Simulation summary

## gaseous SbH2(NiPr2)⁺, doublet, cation of: (diisopropylamido)dihydridoantimony
ωB97X-D3(BJ) results
remark: the ion is at best metastable
Sb-H distance (center to ligand): 1.695 Å
Sb-N distance: 2.118 Å
H-Sb-H angle: 93 degrees
H-Sb-N angle: 92 degrees

## transformation of CH3C(O)OOH plus SiH(NH2)2(SiH3) into CH3COOH plus SiH(NH2)2(OSiH3) under aqueous conditions, 1 M undissociated species in pure water, implicit solvent only
ωB97M-V/SMD//B3LYP-D4 results
remark: checked against only a few measurements
Gibbs energy of reaction at 25 °C: -547.9 kJ/mol
electronic energy of reaction: -558.0 kJ/mol

## decomposition of surface-bound C2H5 to surface-bound CH3CH and hydrogen adatom on Rh(100)
harmonic transition-state theory on RPBE//rev-vdW-DF2 results
log10 of the forward rate constant in s⁻¹ (200 °C): 10.6
log10 of the forward rate constant in s⁻¹ (300 °C): 11.0
log10 of the forward rate constant in s⁻¹ (400 °C): 11.4
log10 of the backward rate constant in s⁻¹ (300 °C, per site at unit coverages): 8.0

## a-Y2Si2O7, reaction Si-O + NH3 → Si-NH2 + H-O of one molecule with one Si-O bond, one representative site, d(Si–O) = 1.67 Å, ∠Si–O–Si = 123°, attacked Si bound to 4 O, leaving O to 2 Si
transition-state theory on r²SCAN+rVV10 results
remark: not checked against measurements; a learned potential made the glass; other bonds change too; includes the molecule's move from another atom, where it may react more easily; rough, as the saddle's unstable mode wasn't resolved; no tunnelling or back reaction
log10 of the prefactor in s⁻¹ (including the zero-point term, 25 °C): 13.6
log10 of the prefactor in s⁻¹ (including the zero-point term, 400 °C): 13.3
log10 of the prefactor in s⁻¹ (including the zero-point term, 900 °C): 13.1

## hexagonal WC (tungsten monocarbide) (P-6m2), isotypic with WC, isotropic tensile stress state
r2SCAN results
strain energy (at 0.8% mean linear strain): 7.3 meV/atom
strain energy (at 2% mean linear strain): 44.1 meV/atom
strain energy (at 4% mean linear strain): 165.9 meV/atom
strain energy (at 6% mean linear strain): 350.5 meV/atom
strain energy (at 8% mean linear strain): 585.4 meV/atom
strain energy (at 10% mean linear strain): 859.9 meV/atom

## bare NiAl(110), ordered monolayer of the amine C10H6F17N (R-NH2 → RNH2*, R = 1H,1H,2H,2H-perfluorodecyl), 2.89 molecules per nm², 1 per cell
optB88-vdW on rev-vdW-DF2 geometries results
remark: this kind of calculation missed its lab check; such changes were mostly too negative; noisy by about 0.05 eV
change in work function on coating: -0.87 eV

## SiH3Cl adsorbed on the Si-terminated NiSi2(111) surface pre-covered by 15.6 Ni nm⁻², cell cross-section 1.15 nm^2
r²SCAN+rVV10//rev-vdW-DF2 results
remark: the same calculation in rev-vdW-DF2 missed its lab check on clean surfaces
adsorption energy (negative if bound): -2.18 eV

## tetragonal NbAs (niobium monoarsenide) (I4_1md), mode I cleavage on (001), NbAs-type, cleaved between atomic layers 1.97 Å apart to give Nb- and As-terminated surfaces
r2SCAN results
remark: r2SCAN probably overstates the clean faces' magnetism
rigid separation energy (at a rigid opening of 1.4 Å): 3.075 J/m²
rigid separation energy (at a rigid opening of 1.9 Å): 3.610 J/m²
rigid separation energy (at a rigid opening of 2.6 Å): 3.931 J/m²
rigid separation energy (at a rigid opening of 3.6 Å): 4.071 J/m²
rigid separation energy (rigidly separated, far apart): 4.143 J/m²